{"compound": "ordered Ga0.5Al0.5Sb", "space_group": "R3m, No. 160", "method": "HSE", "calculated band gap [eV]": 1.05}
{"compound": "MgPdAu4", "space_group": "C2/m, No. 12", "method": "r²SCAN", "net magnetic moment [μB/atom]": 0.00}
{"compound": "NH4HCO2", "space_group": "Pc, No. 7", "method": "diffusion Monte Carlo on cohesion (with LDA's fixed nodes)", "cohesive energy by diffusion Monte Carlo [eV per atom]": 4.05}
{"compound": "MgGeAsP", "space_group": "I212121, No. 24", "method": "r2SCAN+rVV10", "formation energy [eV/atom]": -0.36}
{"compound": "H-NdBO3", "method": "r²SCAN", "density [g/cm³]": 5.52, "energy above competing phases [meV/atom]": 6}
{"compound": "SrZn2N2", "space_group": "P-3m1", "method": "G0W0 with the Wannier-Mott model (from r2SCAN)", "energy of the lowest direct exciton by G0W0 and the Bethe-Salpeter equation [eV]": 1.63}
{"compound": "Sc2CuSi2", "space_group": "P4/mbm, No. 127", "method": "r²SCAN", "density [g/cm³]": 4.21, "energy above competing phases [meV/atom]": 74, "cohesive energy [eV/atom]": 4.95, "states at Fermi level [per eV per atom]": 0.52}
{"compound": "WRu7", "space_group": "P-6m2, No. 187", "method": "r²SCAN", "density [g/cm³]": 13.43, "energy above competing phases [meV/atom]": -5, "cohesive energy [eV/atom]": 6.54, "states at Fermi level [per eV per atom]": 0.76}
{"compound": "(1 1 0)-oriented NbNiAl surface", "space_group": "Imma, No. 74", "method": "r²SCAN", "surface energy [J/m2]": 2.51}
{"compound": "In2Te2Se", "space_group": "R-3m, No. 166", "method": "r2SCAN+rVV10", "formation energy [eV/atom]": -0.43}
{"compound": "Ge3TeSe2", "space_group": "P3m1, No. 156", "method": "r2SCAN+rVV10", "shear modulus [GPa]": 27, "Young's modulus [GPa]": 67}
{"compound": "B2 LuRh", "method": "r²SCAN", "density [g/cm³]": 12.39, "energy above competing phases [meV/atom]": -158, "cohesive energy [eV/atom]": 5.87, "states at Fermi level [per eV per atom]": 0.33}
{"compound": "(0001)-oriented Zr3Ti2Si3 surface", "space_group": "P63/mcm, No. 193", "method": "r²SCAN", "surface energy [J/m2]": 1.97}
{"compound": "Sr3ZnNb2O9", "space_group": "P-3m1", "method": "HSE", "calculated least direct gap [eV]": 4.62}
{"compound": "Fe2Co2Al", "space_group": "R-3m, No. 166", "method": "r2SCAN+rVV10", "net magnetic moment [μB/atom]": 1.69}
{"compound": "Y2ZnSi3", "space_group": "Fddd, No. 70", "method": "r²SCAN", "volume [Å³/atom]": 19.0}